- HfZrSn2O8 in C2/m: WC reciprocal of the direction-averaged inverse hole effective mass 1.777 m_e
- CsK3Cl4 in Pm-3m, +1.6% biaxial strain parallel to (001), zero out-of-plane strain: DFT-HSE06 computed lowest direct band-gap energy E_dir 5.706 eV
- InCuF2Cl2 in P4mm: PET-MAD-S 1.6 (machine-learned potential) (remark: doubtful: it includes the strain energy of another functional's geometry) enthalpy of formation -1.48 eV/atom
- Cs2CuAsBr6 in P4/mmm: PET-MAD-S 1.6 (machine-learned potential) enthalpy of formation -1.21 eV/atom
- In5AlN6 in Cm: HSE06@PBE computed band gap E_g 1.10 eV
- Fe7IrMnNi5 in P4mm: DFT-r2SCAN magnetic moment 1.83 μB/atom
- BaCaTi2O6 in Imm2: DFT-PBEsol (remark: doubtful) reciprocal of the direction-averaged inverse hole effective mass 1.375 m_e
- SiGe5N8 in I-4, +2% biaxial strain in the (001) plane, other dimensions held: DFT-PBE avg. NN distance r_NN 1.839 Å, minimum first-shell coordination distance d_min of Ge 1.868 Å, maximum first-shell bond length around germanium 1.908 Å